Simulation summary

At the level of a mean-field microkinetic model on rev-vdW-DF2 (worse than guessing on published processes), thermally activated ALD of Ir on iridium (100) with an Ir(hexafluoroacetylacetonato)(CO)₂ half-cycle followed by the Si₂H₆ half-cycle (doses: 10 Pa for 2 s then 100 Pa for 10 s, with 5 s purges, hfac: hexafluoroacetylacetonate) (remark: this model missed its lab check; the model has no sink for the precursor's carbon, so any that stays limits growth; no growth of Ir, with solid Ir3Si5 favoured; that may be false, as this functional puts deposition too far uphill) shows a net Ir atom uptake per ALD cycle at 400 °C of 0.00 atoms/nm².